Computed values

* GeSiTe3 (P-31m, trigonal): r²SCAN+rVV10, with independent particles film's extinction coefficient k at 248 nm 2.81, film's refractive index n at 248 nm 2.00